Computed values

With RPBE-D3//r2SCAN+rVV10, we obtain for InCp adsorbed on hydroxylated β-Ga2O3(010), with 5.8 terminal OH and 5.8 bridging OH per nm² (coverage 0.73 per nm², intact) (remark: not checked against measurements) an adsorbate binding energy E_b (more negative = stronger binding) of -0.70 eV.
Calculations on the fourth transition state in the aqueous cleavage of the Al-O bond of Al(OH)2(H2O)-OSi(OH)3 (a cluster model of a silicate of Al) by oxalic acid (3 further explicit waters, etchant at 1 mol/L, a path on which the metal first binds the new group; at this point: Al-O breaks) with ωB97M-V/SMD//B3LYP-D4 yield a WBI(Al–O_leaving) of 0.07, an IAO charge on the central Al atom of 1.51 e and a leaving O atom charge (IAO) of -0.91 e.
With RPBE//rev-vdW-DF2, we obtain for Ta(N(CH3)2)2N adsorbed on N-terminated ε-TaN(10-11) (remark: the same calculation in rev-vdW-DF2 missed its lab check) a formation energy taking Ta(s), CH4(g), NH3(g) and H2(g) as the reference states of 1.73 eV.
Calculations on bis(ethylcyclopentadienyl)ruthenium adsorbed on a full inhibitor layer of acetic acid (bound by AcOH → C2H3O2* + ½ H2; 7.4 per nm²) on clean tungsten (110) surface (1.48 nm² cell) with transition-state theory on optB88-vdW//r2SCAN+rVV10 (remark: not checked against measurements; with estimated vibrations) yield a 150 °C rate constant for desorption as the intact molecule, as log10(k/s⁻¹) of 10.8 and a 250 °C rate constant for desorption as the intact molecule, as log10(k/s⁻¹) of 12.3.
Calculations on an O atom (bonded to 2 In and 2 Zn at 2.09 to 2.14 Å) in amorphous In-Ga-Zn oxide (In:Ga:Zn = 4:2:3) (defect-free, quenched sample 2) with r2SCAN with semicore states (remark: such values missed their lab check; a learned potential made the glass) yield a nuclear quadrupole coupling constant C_Q of ¹⁷O of 2.38 MHz.
Calculations on the reaction O-H* + MoO2Cl2 → O-MoO2Cl* + HCl at a full inhibitor layer of trimethoxy(phenyl)silane (bound by SiPh(OMe)3 + H* → SiC8H11O2* + CH4O; 2.1 per nm²), less one molecule per cell, on amorphous SiO2 with 4.1 OH per 100 Å² of surface (1.45 nm² cell) with rev-vdW-DF2//r2SCAN+rVV10 (remark: not checked against measurements; one patch of a glass that a learned potential made; the reference layer relaxed to a lower form; the slab has a lower form) yield a TS energy relative to separated reactants of 0.00 eV, a ΔE‡ (from the adsorbed state) of 0.80 eV, a ΔE_rxn (separated reactants → adsorbed products) of -0.26 eV and a reaction energy including product desorption, relative to the separated reactants of 0.08 eV.
With r2SCAN+rVV10, we obtain for the reaction SiHCl3(g) → SiHCl2* + Cl* (dissociative adsorption; the two halves go to the two atoms of one dimer) at whichever two nearby dimer atoms give the lowest path (bare Si and bare Si) on clean Si(001)-(2×1) (2.36 nm² cell) a d(Si–Si) at the TS (bond formed) of 3.04 Å, a d(Cl–Si) at the TS (bond formed) of 2.39 Å, a TS bond length of the Si–Cl bond that is cleaved of 2.16 Å and a lower bound on the imaginary mode frequency at the first-order saddle point of 88 1/cm.
With B2GP-PLYP-D3(BJ)//ωB97X-D3(BJ), we obtain for the gas-phase ion-pair formation e⁻ + AlMe2(NHtBu) → AlMe2⁻ + NHtBu⁺ (rearranged) + e⁻ (remark: not checked against measurements) a thermodynamic energy threshold E_thr at 0 K of 8.49 eV.
Calculations on the gas-phase ion-pair formation e⁻ + Mo(EtCp)2H → Mo(EtCp)2⁺ + H⁻ + e⁻ with r2SCAN-D4//ωB97X-D3(BJ) (remark: not checked against measurements) yield a thermodynamic energy threshold E_thr at 0 K of 7.62 eV.
Calculations on the reaction 1/2 O2(g) → O(surface) on bare RuAl(110) following oxygen adsorption, 4.0 × 10¹⁴ cm⁻² O added (1.00 nm² cell) with RPBE//r2SCAN+rVV10 (remark: r2SCAN+rVV10 missed its lab check; r2SCAN+rVV10's magnetism here may be an artefact; this coverage is unstable against its neighbours, or a lower structure was missed) yield a mean energy change of the reaction on going from zero to this coverage of -2.61 eV and an average reaction energy from 1.0 per nm² to this coverage of -2.62 eV.
Calculations on oxygen vacancy near the a-HfO2/a-InGa3Zn2O8 interface (1.0 Å into the amorphous HfO2 from interface 1) with HISS (remark: one site in one model; shallow levels aren't counted; includes a wider rearrangement of the stack; a lower structure may be missing) yield a stable charge state across the a-InGa3Zn2O8 band gap of 2 e.
Calculations on an O atom (bonded to 2 In and 2 Ga; to 1 In and 2 Ga without the defect; 3.62 Å from the defect) at an O vacancy (charge +2; the missing O was bonded to 2 In and 1 Ga; nearest metals In at 2.1 Å, Ga at 2.5 Å, In at 2.6 Å, In at 3.2 Å and In at 3.3 Å) in amorphous In-Ga oxide (In:Ga = 1:1) with r²SCAN (remark: not checked against measurements; a learned potential made the glass; includes a lasting rearrangement of the glass; without the cell's charged background, about 0.2 eV higher per unit of positive charge; with the core hole its sign may differ) yield an initial-state contribution to the O 1s binding energy shift from the average over O atoms in the defect-free film of 0.50 eV and an initial-state contribution to the O 1s binding energy shift, referenced to the same atom with no defect present of 0.54 eV.
Calculations on the dissociation step *RhCl(PF3)2 → *RhCl(PF3) + *PF3 on the (110) facet of RhAl terminated by both Al and Rh with rev-vdW-DF2 (remark: this method missed its lab check; it probably has a faster way to split; only an estimate, as no saddle converged) yield a transition-state energy relative to the adsorbed reactant of 0.63 eV and an E_a,app (from the gas-phase reactant) of -2.44 eV.
Calculations on the reaction Ni* + 2 Cl* + 2 CH3SH(g) → Ni vacancy + Ni(SCH3)2(g) + 2 HCl(g) at a top Ni atom (originally bonded to 5 Cl) on NiCl2(10-14) slab (1.44 nm² cell) with ωB97M-V//r2SCAN+rVV10 (remark: r2SCAN+rVV10 missed its lab check on which materials etch; another spin state is close in energy) yield an energy change of the overall reaction per etched atom of 4.45 eV.
Calculations on monoclinic P21/c Hf0.5Zr0.5O2 co-doped with Ca (6.25%) and W (6.25%) on the cation sublattice (stress-free, one quasi-random Hf14Zr14Ca2W2O64 cell) with HSE06 on r2SCAN+rVV10 geometries (remark: not checked against measurements) yield an energy relative to the polar orthorhombic Pca2_1 phase of -52.4 meV per formula unit.
Calculations on the second intermediate in the aqueous oxidation of the Ge-Si bond of Ge(SiH3)(OH)2-SiH3 (a cluster model of SiGe) by HO2⁻ (no further explicit waters, etchant at 1 mol/L, multistep oxidation; at this point: with the bond broken and nothing in its place) with ωB97M-V/SMD//B3LYP-D4 yield an IAO charge on the central Ge atom of 0.37 e and a leaving Si atom charge (IAO) of 1.02 e.
With RPBE//rev-vdW-DF2, we obtain for the reaction Ru(CH2CHCHCH2)(PhEt)(g) + 11/2 O2(g) → Ru(s) + PhEt(g) + 4 CO2(g) + 3 H2O(g) (PhEt: ethylbenzene) (remark: this method missed its lab check, putting depositions too far uphill) a ZPE-uncorrected reaction energy (electronic energies only) of -24.03 eV, a free energy change of the reaction at 200 °C, 1 bar of each gas of -24.89 eV, a free energy change of the reaction at 300 °C, 1 bar of each gas of -25.10 eV and a free energy change of the reaction at 400 °C, 1 bar of each gas of -25.32 eV.
Calculations on P on O's site in InGaZnO4 [P2/m] (Ga and Zn ordered in rows, charge 0, spin 1/2, on the O site with 2 Ga and 2 Zn at a mean 2.03 Å, about Cs symmetry) with HSE (remark: this charge is never the stable one) yield an integrated spin density summed over all Ga sites of 0.01 electrons, an integrated spin density summed over all In sites of 0.00 electrons, an integrated spin density summed over all O sites of 0.31 electrons, an integrated spin density summed over all P sites of 0.58 electrons and an integrated spin density summed over all Zn sites of 0.10 electrons.
Calculations on a Zn atom (bonded to 4 O; 2.90 Å from the defect) at an O vacancy (charge +2; the missing O was bonded to 3 In and 1 Zn; nearest metals In at 2.4 Å, In at 2.4 Å, In at 2.4 Å, Zn at 2.9 Å and In at 3.2 Å) in amorphous mixed oxide of indium, gallium and zinc in the atomic proportions 3:1:2 with HSE06 on r2SCAN geometries (remark: such values missed their lab check; a learned potential made the glass) yield a C_Q(⁶⁷Zn) of -24.2 MHz.
Calculations on the etch step (*Si)2(*SiH)GeH + H2O(g) → (*Si)(*SiH)GeH(OH) + *SiH (H2O breaking the Ge-Si back bond) on Si0.5Ge0.5(100)-(2×1), with one H on each dimer atom (at a site where one Ge atom starts bonded to H at 1.54, Si at 2.40, Si at 2.41, Si at 2.44 Å, 1.22 nm² cell) with ωB97M-V//r2SCAN+rVV10 (remark: not checked against measurements; one random arrangement of the alloy) yield an E_ads before reaction (negative = bound) of -0.26 eV and a ΔE_rxn (separated reactants → product) of 0.64 eV.
Calculations on Sn_6 cluster on hydroxylated α-Al2O3(0001) with 15.3 bridging OH groups per nm² (lowest form found, unreacted with the surface) with rev-vdW-DF2 (remark: the same calculation in r2SCAN+rVV10 missed its lab check; the program warned about an electronic state) yield a per-atom atomization energy of the supported cluster, to free atoms and the bare surface of 2.81 eV.
With r2SCAN+rVV10, we obtain for one CH4 molecule in BPSG oxide with atomic ratios B/Si = 3/14 and P/Si = 2/14 (simulation cell Si28B6P4O75) (at one cell's bottleneck, in a ring of 7 Si, 1 B, 3 P and 11 O atoms, centred 2.22 Å from the nearest atom of the undisturbed glass, closest contact H to O 2.15 Å, at the transition state) (remark: the glass is a bond-switching model) a highest harmonic frequency of the guest (host atoms fixed) of 3310 1/cm, a rigid-host harmonic frequency ω of guest mode 2 (in descending order of frequency) of 3190 1/cm, a 3rd highest guest harmonic frequency in the frozen-host approximation of 3150 1/cm, a guest harm. vib. freq. (4th highest, glass fixed) of 3050 1/cm, a guest harm. vib. freq. (5th highest, glass fixed) of 1570 1/cm and a guest harm. vib. freq. (6th highest, glass fixed) of 1530 1/cm.
With LAK on r2SCAN geometries, we obtain for an In atom (bonded to 4 O and 1 H; to 5 O without the defect; 2.22 Å from the defect) at an O vacancy holding two H (charge 0; as two H on metals; the missing O was bonded to 4 In; nearest metals In at 2.1 Å, In at 2.2 Å, In at 2.2 Å, In at 2.3 Å and Zn at 3.5 Å) in amorphous In-Zn-O with In:Zn = 1:1 (remark: such values missed their lab check, which had only other elements; a learned potential made the glass) a C_Q (e²qQ/h) of ¹¹⁵In of -166 MHz.
Calculations on an O atom (neighbours Ga at 1.82 Å (which has 4 O), Ga at 1.97 Å (6 O), Ga at 2.01 Å (4 O); 2.64 Å from the defect) at an O vacancy (charge +1; the missing O was bonded to 3 Ga; nearest metals Ga at 1.9 Å, Ga at 2.1 Å, Ga at 2.2 Å, Zn at 2.9 Å and Ga at 3.0 Å) in amorphous Ga-Zn-O with Ga:Zn = 5:1 with LAK on r2SCAN geometries (remark: not checked against measurements; a learned potential made the glass; it may ionize in a larger cell; this form is never the stable one in HSE06) yield an A_iso(¹⁷O) of -91.0 MHz, a smallest-magnitude ¹⁷O A-tensor principal component of -82.0 MHz, an oxygen-17 principal hyperfine parameter A of intermediate magnitude of -83.0 MHz and a ¹⁷O hyperfine principal value (largest in magnitude) of -109 MHz.